At the DFT-PBE level, Al1 Ga2 In1 O6 (Cm, no. 8) (remark: doubtful: the cell and its end members may not have kept one structure) shows a formation energy referenced to the C2/m phases of AlGaO3 and InGaO3 of 75.07 meV/atom.